DFT results

crystal & space group & case & method & remark & result \\
\hline
Cs2NdTbTe4 & Pmma & - & r2SCAN & 4f moments left out & total magnetic moment per atom 0.00 Bohr magnetons per atom \\
SmAgTe2 & Pnma & - & HSE06 & 4f levels left out & computed energy gap 0.89 eV \\
Cu2Ta4O11 & C2/c & - & r2SCAN & - & cell volume per atom 12.3 Å3/atom \\
FeGe (iron monogermanide) & P4/mmm & (101) surface & r2SCAN & - & γ_surf 0.45 J/m² \\
Ti2Mo2Rh2C2N & P63mc & - & r2SCAN & - & shear modulus 120 GPa; Young's modulus (Y) 313 GPa \\
Ti6PtCd & Pm-3 & - & r2SCAN & - & total magnetic moment per atom 0.00 Bohr magnetons per atom \\
B2 PdBe & Pm-3m & (100) surface & r2SCAN & - & γ_surf 1.86 J/m² \\
KCaAs & P4/nmm & - & r2SCAN & - & total magnetic moment per atom 0.00 Bohr magnetons per atom \\
Mg3HfBe2B26 & C2 & - & G0W0@r2SCAN & - & computed E_g^G₀W₀ 1.45 eV \\
Hf7AsO16 & P1 & - & r2SCAN & - & theoretical density 9.75 g cm⁻³; energy relative to the most stable decomposition products 76 meV atom⁻¹; cohesive energy of the solid 7.29 eV per atom \\
InCrNbO7 & R-3 & - & DD-r2SCANH with spin-orbit coupling & - & DD-r2SCANH minimum direct gap minus fundamental gap 0.01 eV \\
Cs3InI4 & Im-3m & (110) surface, against: Si & band alignment in G0W0 (on r2SCAN's bands) & about 0.9 eV more on a face of like energy; the crystal distorts in a learned potential & ionization energy (G0W0) 6.12 eV; depth of the G0W0 quasiparticle conduction band edge below the vacuum level 1.82 eV; G0W0 hole injection barrier from silicon at the most stable surface 0.19 eV; quasiparticle barrier height min(Φ_e, Φ_h) from Si at the G_0W_0 level 0.19 eV \\
ScRu8Si7 & Pm-3m & - & revTPSS & - & formation energy per atom -0.80 eV per atom \\
Ti2Ga5Ge & P-4m2 & - & PBEsol & - & total magnetic moment per atom 0.00 Bohr magnetons per atom \\
CsCl-type MgAu & - & - & r2SCAN & - & computed energy gap 0.00 eV \\
Ba4SrAs4 & Cmce & (010) surface & r2SCAN & - & γ_surf 0.56 J/m² \\
ZnAlCrS4 & P4122 & (110) surface & the study of adsorption in HSE06 (starting from r2SCAN's structures) & - & ΔE_ads(CO) at the HSE06 level -0.70 eV \\
Al2SbAs & P-4m2 & H_i center & the study of a defect (r2SCAN+rVV10, against HSE06's band edges) & - & defect formation energy at mid-gap under the most favorable growth conditions 1.55 eV \\
SrReO4 & Cmcm & double counting: following, kelvin: 600, wavelength: 633 & r2SCAN+DMFT at 600 K with no U on the anions & - & band gap in the paramagnetic state (DMFT optics) 0.0 eV \\
Li3CuAl2O4F2 & R-3m & - & HSE06 & - & computed smallest direct band-gap energy E_g,dir 4.16 eV \\
InGaSe3 & R3m & (11-20) surface & r2SCAN+rVV10 & - & ionization potential (IP) 6.02 eV \\
MgTiPt2 & Fm-3m & (111) surface & PBEsol & - & work function Φ 3.98 eV \\
K3Pd8Hg & Cm & - & r2SCAN & - & shear modulus 32 GPa; Young's modulus (Y) 85 GPa \\
Nb16Al7C8P & P-6m2 & - & r2SCAN & - & total magnetic moment per atom 0.00 Bohr magnetons per atom \\